Calculated properties

ZrPd5Ga [P4/mmm, #123] by rSCAN (remark: doubtful: it includes the strain energy of another functional's geometry) -> formation energy -0.77 eV per atom
ScCo2Ga4 [R-3m] by r²SCAN+rVV10 -> formation energy -0.35 eV per atom
Mg2AuInS4 [I-42m, #121] by WC (remark: doubtful: it includes the strain energy of another functional's geometry) -> formation energy -0.86 eV per atom
SnGe6Se3Te4 [R3m, #160] by r²SCAN+rVV10 -> formation energy -0.12 eV per atom